Simulation summary

compound; case; method; remark; mean Cl-Ga ICOHP for added Cl bonded to 1 Ga [eV]; average Cl–Ga ICOBI of added Cl atoms coordinated to 1 Ga
GaN(10-10) with one OH on each top Ga and one H on each top N, after 4.1 OH per nm² are replaced by Cl; 0.99 nm² surface cell; r2SCAN+rVV10; from a provisional projection; -6.90; 0.86